DFT results

| Formula | Symmetry | System | Theory | Remark | Dissociative adsorption energy of H2 with fragments on neighboring sites, relaxed and evaluated with a machine-learned potential [eV] |
|---|---|---|---|---|---|
| cubic ScNi4Zn(111) slab | F-43m | - | PET-MAD, on structures that it relaxed and DFT didn't | on the Zn side of (111), next to Ni and Sc | -1.15 |
| orthorhombic Os2Ir(010) slab | Cmcm | - | PET-MAD, on structures that it relaxed and DFT didn't | on (010), next to Ir | -0.76 |
| MnCoB3 | Cmcm | (131) surface | PET-MAD, on structures that it relaxed and DFT didn't | on (131), next to B and Co | -0.51 |
| monoclinic Ca2Ir2Al(11-1) slab | C2/c | - | PET-MAD, on structures that it relaxed and DFT didn't | on (11−1), next to Ca and Ir | -0.67 |
| orthorhombic FeB (iron monoboride) | Cmcm | (111) surface | PET-MAD, on structures that it relaxed and DFT didn't | on (111), next to B and Fe | -0.82 |
| tetragonal LaCoGeN(001) slab | P4/nmm | - | PET-MAD, on structures that it relaxed and DFT didn't | on the LaN side of (001), next to La and N | -0.57 |
| tetragonal Pd4Au5(301) slab | I4/mmm | - | PET-MAD, on structures that it relaxed and DFT didn't | on (301), next to Au and Pd | -0.94 |
| monoclinic Fe2Ni3(11-2) slab | C2/m | - | PET-MAD, on structures that it relaxed and DFT didn't | on (11−2), next to Fe and Ni | -1.61 |
| rhombohedral Mg4Ag5In(10-110) slab | R-3m | - | PET-MAD, on structures that it relaxed and DFT didn't | on (1 0 −1 10), next to Ag | -0.19 |
| tetragonal MgZr2Cu(001) slab | P4mm | - | PET-MAD, on structures that it relaxed and DFT didn't | on the Cu side of (001), next to Cu and Zr | -1.18 |